Compound	Case	Functional	Share of the named motion in the band [%]
alpha-cristobalite SiO$_{2}$ (101) surface carrying 4.9 × 10¹⁴ single silanols/cm²	band of the bend of OH bonded to B (mixed with the symmetric B-O stretch of OH bonded to B; the 3rd highest in wavenumber of 3 such; one mode per cell) at the reacting site before the step B-O-H* + Hf(NMe2)4 → B-O-Hf(NMe2)3* + HNMe2 (earlier: BCl3 binds at O-H and loses Cl as HCl, then H2O replaces the grafted group's Cl with OH, releasing HCl (twice)), 1.6 nm² cell	r²SCAN+rVV10	37